Simulation summary

Crystal, Symmetry, System, Theory, Result
Ti6IrBi, "Pm-3, #200", at 3 GPa, r2SCAN, V/N 17 Å³/atom
Lu3PdNi2, P4/mmm, -2% biaxial strain in the (100) plane, r2SCAN, c 9.857 angstrom; density ρ 11.54 g/cc; mean NN distance 2.841 angstrom; shortest Lu nearest-neighbour distance 2.824 angstrom; maximum distance from Lu to its first-shell neighbors 3.472 angstrom; ε⊥ (normal to the (100) plane) 1.957 %
Ti2TaNbCo4Al4, "Cm, #8", -, PBEsol, N(E) within ~0.4 eV of EF 0.685 states/eV per atom
PtAl5, "P-3m1, #164", -, r2SCAN, V/N 16 Å³/atom
Li4H16Sb3PC4O12, "P1, #1", -, HSE06+D3, V/N 11 Å³/atom
Ir5Pt, "P4/mmm, #123", -, MACE-MPA-0 (machine-learned potential), V/N 15 Å³/atom
Ca3Ga, "P4/mmm, #123", -, r2SCAN, compression modulus 25 GPa
Sc8Cd3Ag, "C2/m, #12", -, r2SCAN, N(E) within ~0.4 eV of EF 1.295 states/eV per atom